Computed values

garnet Y$_3$Fe$_3$Sc$_2$O$_{12}$ / r2SCAN+U / ρ: 4.81 g/cc / energy above the convex hull of competing phases: 11 meV/atom
La$_5$Sb$_2$Te$_2$ in I4/mmm, no. 139 / r2SCAN+rVV10 / ρ: 6.54 g/cc / energy above the convex hull of competing phases: 11 meV/atom / cohesive energy per atom: 5.04 eV per atom / total DOS at the Fermi energy: 0.54 per eV per atom
AgPb$_2$Nb$_3$O$_{10}$ in I4$_1$/amd, no. 141 / DFT (r2SCAN) / ρ: 7.18 g/cc / energy above the convex hull of competing phases: 1 meV/atom / cohesive energy per atom: 5.81 eV per atom
In$_5$RhTe$_3$O$_{18}$ in C2, no. 5 / r2SCAN+rVV10 / ρ: 6.90 g/cc / energy above the convex hull of competing phases: -4 meV/atom / cohesive energy per atom: 4.44 eV per atom
(As$_4$S$_6$)(S$_8$)$_3$ in P1, no. 1 / r2SCAN+D4 / ρ: 2.22 g/cc / energy above the convex hull of competing phases: 33 meV/atom
ThMgAsN in R$\bar{3}$m, no. 166 / DFT (r2SCAN) / ρ: 7.06 g/cc / energy above the convex hull of competing phases: -64 meV/atom / cohesive energy per atom: 5.31 eV per atom
tricopper germanide in Pm$\bar{3}$m, no. 221 / DFT (r2SCAN) / ρ: 8.82 g/cc / energy above the convex hull of competing phases: 34 meV/atom / cohesive energy per atom: 3.86 eV per atom / total DOS at the Fermi energy: 0.30 per eV per atom
SrSn$_2$O$_3$ in Pcca, no. 54 / r2SCAN+rVV10 / ρ: 4.59 g/cc / energy above the convex hull of competing phases: 133 meV/atom / cohesive energy per atom: 4.87 eV per atom